First-principles data

We ran r2SCAN+rVV10 on the removal of one surface atom as SiH3(g) on H-adsorbed Si(111) (θ = 10.4 H/nm², clean starting surface: 2×2 with adatoms and rest atoms) (in-plane supercell area: 1.53 nm2) (remark: not checked against measurements; a rebuilt layer, which a real surface needn't reach; an upper bound) and found that its E_rem, lowest value among the sites found, any ligands sourced from the surface is 3.01 eV.

When an O vacancy in rutile titania (P42/mnm, tetragonal) (charge 0, spin 1, about C1 symmetry, nucleus: O with 3 Ti at 1.87 to 2.03 Å, 2.03 Å from the atom with the most spin, the higher in isotropic coupling's size of 2 such) is calculated with HSE06, the p-projected spin magnetization within the atom's PAW sphere is -0.008 electrons.

When a rearranged model of amorphous InGaZnO4 with OH termination in which bromine replaces 5.2 OH groups per square nanometer (in-plane supercell area: 1.16 nm2) is calculated with r2SCAN+rVV10 (remark: a rebuilt layer, which a real surface needn't reach; one patch of a glass that a learned potential made), the average Bader charge, before surface modification, on surface Zn atoms that receive 1 added Br is 1.34 e, the mean net atomic charge (Bader) after modification, surface Zn with 1 added Br neighbours is 1.26 e, the mean d(Zn–O) of intact back bonds, pre-modification, surface Zn receiving 1 added Br is 2.008 Å and the dbb(Zn–O), mean over intact back bonds, after modification, surface Zn bonded to 1 added Br is 1.931 Å.

We ran DD-RSH-CAM on an interstitial Ru atom in anosovite-type tritantalum pentanitride (remark: a lower state may be missing; a further charge may be stable; this method missed its lab check) and found that its lower limit of the stable charge states is 0.00 e.

When a pair made of an interstitial H atom and an interstitial H atom in hafnium orthosilicate (I41/amd, tetragonal) (charge -1, spin 1/2, about C2 symmetry, nucleus: Si with 2 H at 1.58 Å and 4 O at 1.70 to 1.74 Å, 1.58 Å from the atom with the most spin) is calculated with r2SCAN on HSE06 geometries (remark: this charge is never the stable one), the local spin population from Voronoi analysis is 0.054 electrons.

We ran RPBE-D3//r2SCAN+rVV10 on ZrCl4 on dimer-reconstructed diamond(100) (2×1) with a single H on each dimer atom (intact molecule, surface coverage 0.99 nm^-2) (remark: not checked against measurements) and found that its adsorption energy (negative if bound) is -0.38 eV.

We ran binary-encounter-Bethe (BEB) theory on Hartree-Fock orbitals with an ωB97M-V threshold on gaseous BEtCl2 (name: dichloro(ethyl)borane) (remark: not checked against measurements) and found that its total EI cross section (12 eV) is 0.169 Å², its total EI cross section (15 eV) is 1.32 Å², its total EI cross section (20 eV) is 4.37 Å², its total EI cross section (30 eV) is 8.80 Å², its total EI cross section (50 eV) is 12.5 Å² and its total EI cross section (70 eV) is 13.2 Å².

We ran r²SCAN on an O atom (bonded to 1 In and 3 Zn; 3.60 Å from the defect) at an O vacancy (charge +2; the missing O was bonded to 2 In and 2 Zn; nearest metals In at 1.8 Å, Zn at 2.2 Å, Zn at 2.5 Å, In at 2.9 Å and Zn at 3.2 Å) in amorphous indium zinc oxide with an atomic In:Zn ratio of 1:5 (remark: not checked against measurements; a learned potential made the glass; without the cell's charged background, about 0.2 eV higher per unit of positive charge; with the core hole its sign may differ) and found that its initial-state O 1s core-level binding energy shift relative to the O average in the defect-free film is -0.59 eV and its initial-state chemical shift of the O 1s XPS binding energy from the same atom's defect-free value is 0.02 eV.